[B3LYP-D4/C-PCM] first transition state for cleavage of the Si–O bond in the SiO2 cluster model Si(OH)F2-OSiH3 by HF2⁻ in aqueous solution, 4 further explicit waters, etchant at 1 mol/L, associative path; at this point: Si-F forms and 2 H transfers: Si-O bond distance (bond to the leaving group) = 1.610 Å, imaginary frequency (absolute value) = 61 cm^-1, Si···F distance for the bond being formed = 2.469 Å, bond angle between the attacking and departing groups = 78 degrees
[B3LYP-D4/C-PCM] third transition state in the aqueous cleavage of the Si-O bond of SiF2-O in the ring SiF2O(SiH2O) (a cluster model of strained SiO2) by water, 3 further explicit waters, in pure water, associative path; at this point: Si-O breaks and H transfer: Si-O bond distance (bond to the leaving group) = 1.976 Å, imaginary frequency (absolute value) = 308 cm^-1